Simulation summary

1. tungsten (W) (#229), interstitial B at the 1/2⟨111⟩ screw dislocation, Burgers vector 1/2⟨111⟩, line along ⟨111⟩, one defect per 8.2 Å of line: GGA-PBEsol dNN(B) at the dislocation core 2.14 Å, Löwdin Q(B), core site -0.86 e, separation between the most favourable binding site and the centre of the dislocation core 1.3 Å, percentage excess in Voronoi volume at its preferred site in the pristine core 2.8 %
2. silicon (Si) (#227), interstitial B at the Frank partial of interstitial type, Burgers vector 1/3⟨111⟩, line along ⟨110⟩, fault plane (111), core structure: 5/7 ring, with every atom fourfold, one defect per 15.4 Å of line: r²SCAN distance between B and its closest neighboring atom at the core, charge -1 1.98 Å, Löwdin charge on B at the dislocation core in charge state -1 -0.85 e, distance of the lowest-energy site from the dislocation core centre, charge state -1 1.1 Å, excess Voronoi volume of its most stable site in the clean dislocation core, for charge state -1 0.8 %
3. SiC (P63mc), B on C's site at the C core of the Frank partial of vacancy type, 4H polytype, Burgers vector 1/4[0001], line along ⟨11-20⟩, fault plane (0001), lowest core structure found, one defect per 12.3 Å of line: r²SCAN distance between B and its closest neighboring atom at the core, charge 0 1.65 Å, Löwdin charge on B at the dislocation core in charge state 0 -0.30 e, Hirshfeld magnetic moment of B at the dislocation core in charge state 0 0.19 μ_B, distance of the lowest-energy site from the dislocation core centre, charge state 0 0.4 Å, excess Voronoi volume of its most stable site in the clean dislocation core, for charge state 0 -14.0 %